Computed values

| formula | case | method | remark | result |
|---|---|---|---|---|
| GaN(10-10) with coadsorbed OH and H, one on each first-layer Ga and N atom, respectively | surface Ga atom (bonded to O and 3 N; 1.7 Å below the surface's top heavy atom; one of 6 alike) | r²SCAN+rVV10 | - | length of the Ga–O bond 1.82 angstrom; minimum Ga–N bond length 1.94 angstrom; largest bonded Ga–N distance 1.95 angstrom |
| hydroxylated β-Ga2O3(010), with 5.8 terminal OH and 5.8 bridging OH per nm² | Ga atom (in GaHO; bonded to O, and to 4 O of the surface) of the adsorbed product of the step (O)2GaEt* + H2O → (O)2Ga(OH)* + C2H6 (earlier: GaEt3 binds at O-H and loses Et as C2H6, then the grafted group loses Et as C2H6 to another O-H), coverage 0.73 per nm² | r²SCAN+rVV10 | the product may have lower forms | length of the Ga–O bond 1.80 angstrom; smallest r(Ga–O) to a substrate atom 1.94 angstrom; maximum bond length r_max(Ga–O_surf) 1.97 angstrom; vertical position with respect to the top non-H surface atom prior to adsorption -0.4 angstrom |
| gaseous isopropoxodimethylgallium (GaMe2(OiPr)) | Ga atom (bonded to O and 2 C), single molecule in vacuum | r²SCAN+rVV10 | - | length of the Ga–O bond 1.79 angstrom; minimum Ga–C bond length 1.94 angstrom; largest bonded Ga–C distance 1.95 angstrom |
| GaAs(110), with one OH on each top Ga and one H on each top As | surface Ga atom (bonded to O and 3 As; 1.4 Å below the surface's top heavy atom; one of 6 alike) | r²SCAN+rVV10 | the surface is metastable, as it has a lower form | length of the Ga–O bond 1.82 angstrom; minimum Ga–As bond length 2.44 angstrom; largest bonded Ga–As distance 2.45 angstrom |